Task: estimate the DFT (LDA) result for Ba-substituted perovskite SrTiO3 (1 Ba on Sr sites per 4 formula units) (Pm phase under (001) epitaxial strain of +3%, referred to pseudocubic axes a ≤ b) (remark: not checked against measurements; for one orientation of the dopants; omits the quantum motion that keeps real SrTiO3 non-polar; includes local shifts around the defects).
Answer: mean polar displacement of Ti along a 0.142 Å, mean polar displacement of Ti along b 0.141 Å and mean polar displacement of Ti along c 0.000 Å